Cs$_{2}$Sn(IO$_{3}$)$_{6}$ [No. 148] | r2SCAN | calculated min. direct gap (incl. SOC) 3.80 eV
BaPtUO$_{6}$ [No. 163] | r2SCAN | calculated min. direct gap (incl. SOC) 1.24 eV
Cs$_{2}$Pb(SeO$_{3}$)$_{2}$ [No. 166] | r2SCAN | calculated min. direct gap (incl. SOC) 3.53 eV
CaMg$_{2}$SbAs [No. 156] | r2SCAN+rVV10 | calculated min. direct gap (incl. SOC) 1.45 eV
Na$_{2}$HfGeTe$_{4}$ [No. 10] | r2SCAN+rVV10 | calculated min. direct gap (incl. SOC) 0.48 eV
K2ThBr6 [P2_1/c] | r2SCAN+rVV10 | calculated min. direct gap (incl. SOC) 4.44 eV
BaSrSnO$_{4}$ [No. 63] | r2SCAN | calculated min. direct gap (incl. SOC) 3.49 eV
Li$_{2}$InPaBr$_{8}$ [No. 10] | r2SCAN+rVV10 | calculated min. direct gap (incl. SOC) 0.36 eV
TlYOSe [No. 129] | r2SCAN+rVV10 | calculated min. direct gap (incl. SOC) 1.27 eV
NaTlThCl$_{6}$ [No. 163] | r2SCAN+rVV10 | calculated min. direct gap (incl. SOC) 4.14 eV
anti-Ruddlesden–Popper Ca$_{4}$Bi$_{2}$O | r2SCAN+rVV10 | calculated min. direct gap (incl. SOC) 0.95 eV
Tl2SnGeI6 [P4mm] | r2SCAN+rVV10 | calculated min. direct gap (incl. SOC) 0.39 eV
Tl$_{2}$MgSnS$_{4}$ [No. 121] | r2SCAN+rVV10 | calculated min. direct gap (incl. SOC) 0.89 eV
RaP$_{2}$ [No. 14] | r2SCAN+rVV10 | calculated min. direct gap (incl. SOC) 0.81 eV
Rb2ThI2Cl4 [I4/mmm] | r2SCAN+rVV10 | calculated min. direct gap (incl. SOC) 4.09 eV
RnF$_{4}$ [No. 14] | r2SCAN+rVV10 | calculated min. direct gap (incl. SOC) 3.32 eV
Ra$_{5}$SrSe$_{6}$ [No. 12] | r2SCAN+rVV10 | calculated min. direct gap (incl. SOC) 2.38 eV
TlIn$_{5}$Cl$_{6}$ [No. 12] | r2SCAN+rVV10 | calculated min. direct gap (incl. SOC) 1.42 eV
Cs$_{2}$CuICl$_{6}$ [No. 139] | r2SCAN+rVV10 | calculated min. direct gap (incl. SOC) 0.26 eV
Na3BiSc2Se6 [C2/m] | r2SCAN | calculated min. direct gap (incl. SOC) 2.19 eV
Ba$_{2}$Pa(SH)S$_{4}$ [No. 36] | r2SCAN+rVV10 | calculated min. direct gap (incl. SOC) 1.70 eV
SrY2Te4 [P2/m] | r2SCAN+rVV10 | calculated min. direct gap (incl. SOC) 0.73 eV
AgHgSI [P212121] | r2SCAN+rVV10 | calculated min. direct gap (incl. SOC) 1.70 eV
NZP-type CaHf$_{4}$(PO$_{4}$)$_{6}$ | r2SCAN | calculated min. direct gap (incl. SOC) 5.58 eV
KNaWS$_{4}$ [No. 11] | r2SCAN+rVV10 | calculated min. direct gap (incl. SOC) 2.01 eV
C10H16I2N4S2Zn [P-1] | r2SCAN+rVV10 | calculated min. direct gap (incl. SOC) 3.54 eV
Cs$_{4}$Au$_{2}$BiSb [No. 38] | r2SCAN+rVV10 | calculated min. direct gap (incl. SOC) 1.31 eV
CsCaCdI5 [C2/c] | r2SCAN+rVV10 | calculated min. direct gap (incl. SOC) 2.98 eV
Li2Pb2US6 [C2/m] | r2SCAN+rVV10 | calculated min. direct gap (incl. SOC) 0.86 eV
RaCdOSe [No. 186] | r2SCAN+rVV10 | calculated min. direct gap (incl. SOC) 1.78 eV
KCdSbTe$_{3}$ [No. 11] | r2SCAN+rVV10 | calculated min. direct gap (incl. SOC) 1.28 eV
Cs2AgBiF6 [Fm-3m] | r2SCAN | calculated min. direct gap (incl. SOC) 3.22 eV